DFT results

- Ta3N5 (Cmcm), Zr on Ta's site, on the 4c site with 6 N neighbours at a mean 2.08 Å: HSE06 hybrid DFT distance from the Zr atom to its nearest neighbour, N (charge +3) 2.10 Å, displacement of the Zr atom from the lattice site (charge +3) 0.16 Å
- ordered Ga0.125Al0.875N (Cm), Zr_Ga, an ordered alloy: r2SCAN meta-GGA distance from the Zr atom to its nearest neighbour, N (charge +1) 2.05 Å, displacement of the Zr atom from the lattice site (charge +1) 0.07 Å